Simulation summary

Task: estimate the EAM (force field) result for Co3Fe4 (space group I4/mmm).
Answer: lowest optical phonon at the zone centre (negative if imaginary) 126.3 cm⁻¹

Q: What does DFT-PBEsol give for a neutral vacant aluminum site (next to 1 Ag, 2 Al, 3 Cu and 6 Ti) in AgAl4Cu3Ti4 (space group Amm2) (vs. pure elements, 36 atoms/cell)?
A: The formation energy is 2.52 eV.